DFT results

bare Mo(110) versus β-Si3N4(0001) with 6.0 OH and 6.0 NH per nm², initial uptake of tricarbonyl(cycloheptatriene)molybdenum with no inhibitor, precursor at 10 Pa
functional: transition-state theory on r2SCAN+rVV10 (no better than guessing on published processes)
remark: this method missed its lab check on sticking probabilities; first steps on ideal surfaces, not a film's selectivity; the limits are for a further step that takes 1 s or no time; the slab has a lower form; this approach missed its lab check on selectivity; uptake on Mo(110) may be too high; uptake on hydroxylated Si3N4 may be too high
lower-bound log₁₀ uptake-rate ratio, Mo(110)/hydroxylated Si3N4, at 150 °C: 11.8
lower-bound log₁₀ uptake-rate ratio, Mo(110)/hydroxylated Si3N4, at 250 °C: 10.8
lower-bound log₁₀ uptake-rate ratio, Mo(110)/hydroxylated Si3N4, at 350 °C: 10.1
upper bound on log₁₀(r_Mo(110)/r_Si3N4) for hydroxylated Si3N4 at 150 °C: 13.1
upper bound on log₁₀(r_Mo(110)/r_Si3N4) for hydroxylated Si3N4 at 250 °C: 12.6
upper bound on log₁₀(r_Mo(110)/r_Si3N4) for hydroxylated Si3N4 at 350 °C: 11.5